Computed values

According to scalar-relativistic ωB97M-V, an isolated pair of neutral C and Hg atoms (lowest electronic state found, classical scattering by the repulsive part of the potential, by centre-of-mass energy) (remark: not checked against measurements) has a MTCS at 100 eV of 2.84 Å², a MTCS at 300 eV of 1.69 Å², a MTCS at 1000 eV of 0.856 Å² and a MTCS at 3000 eV of 0.397 Å².

According to scalar-relativistic r2SCAN, an isolated neutral K–Ga atom pair (lowest electronic state found, classical scattering, repulsive part of the potential, vs. center-of-mass energy) (remark: not checked against measurements) has a MTCS at 100 eV of 3.65 Å², a MTCS at 300 eV of 2.08 Å², a MTCS at 1000 eV of 1.05 Å² and a MTCS at 3000 eV of 0.517 Å².

According to scalar-relativistic LDA, an isolated pair of neutral Zn and Ir atoms (lowest electronic state found, classical scattering by the repulsive part of the potential, by centre-of-mass energy) (remark: not checked against measurements) has a MTCS at 100 eV of 4.38 Å², a MTCS at 300 eV of 2.85 Å², a MTCS at 1000 eV of 1.64 Å² and a MTCS at 3000 eV of 0.928 Å².

At the scalar-relativistic PBE0 level, an isolated neutral Co–In atom pair (lowest electronic state found, classical scattering, repulsive part of the potential, vs. center-of-mass energy) (remark: not checked against measurements) shows a MTCS at 100 eV of 4.36 Å², a MTCS at 300 eV of 2.71 Å², a MTCS at 1000 eV of 1.45 Å² and a MTCS at 3000 eV of 0.781 Å².

According to scalar-relativistic CCSD(T), an isolated neutral Ru–Ag atom pair (lowest electronic state found, classical scattering, repulsive part of the potential, vs. center-of-mass energy) (remark: not checked against measurements; less sure, as one determinant describes the pair poorly) has a MTCS at 3000 eV of 1.01 Å².

According to scalar-relativistic LDA, an isolated neutral N–Ir atom pair (lowest electronic state found, classical scattering, repulsive part of the potential, vs. center-of-mass energy) (remark: not checked against measurements) has a MTCS at 100 eV of 2.58 Å², a MTCS at 300 eV of 1.66 Å², a MTCS at 1000 eV of 0.879 Å² and a MTCS at 3000 eV of 0.422 Å².

According to scalar-relativistic MP2, an isolated neutral N–Hf atom pair (lowest electronic state found, classical scattering, repulsive part of the potential, vs. center-of-mass energy) (remark: not checked against measurements; less sure, as one determinant describes the pair poorly) has a MTCS at 100 eV of 2.60 Å², a MTCS at 300 eV of 1.63 Å², a MTCS at 1000 eV of 0.839 Å² and a MTCS at 3000 eV of 0.402 Å².

At the scalar-relativistic PBE0 level, the isolated neutral O–O diatomic system (lowest electronic state found, classical scattering, repulsive part of the potential, vs. center-of-mass energy) (remark: not checked against measurements; the basis may hold a barely bound electron too tightly) shows a MTCS at 100 eV of 1.21 Å², a MTCS at 300 eV of 0.695 Å², a MTCS at 1000 eV of 0.294 Å² and a MTCS at 3000 eV of 0.101 Å².